formula	space group	theory	magnetic moment [μB/atom]
monoclinic Sr2CrUO6	P2_1/c	r²SCAN	0.00
rhombohedral Mn2Ni3Ge	R-3m	r²SCAN	0.00
hexagonal SrPdTe	P6_3/mmc	GGA-PBE	0.00
cubic Y2HgS4	Fd-3m	r²SCAN	0.00
LiBH4	Ama2	r²SCAN	0.00
LiCoAs	P4/nmm	r²SCAN	0.00
CrRhTe2	P-3m1	r²SCAN	0.00
Pt2HfO6	P-31m	r2SCAN+rVV10	0.00
hexagonal CoPdAs	P-62m	r²SCAN	0.00
YCo12	I4/mmm	r²SCAN	1.61
orthorhombic NiSnSb2	Immm	r²SCAN	0.00
orthorhombic CsPd2F6	Imma	r²SCAN	0.00
trigonal LiInF4	P312	r²SCAN	0.00
layered LiFeO2	R-3m	r²SCAN	0.00
triclinic SrZnSiO4	P1	GGA-PBE	0.00
Ca2Cr2O5	Ima2	r2SCAN+U	0.00